HfLaN₂F in I4/mcm, No. 140 by HSE06 -> calculated minimum direct band gap 2.34 eV, crystallographic density D_x 8.39 g cm⁻³, energy relative to competing phases 393 meV per atom
WTaO₅I in Cm, No. 8 by r2SCAN -> volume 16.8 A^3/atom
NaSe in P6̄2m, No. 189 by HSE06 -> calculated band gap 0.87 eV
W2TeSeS2 in Pmn21 by r2SCAN -> volume 21.4 A^3/atom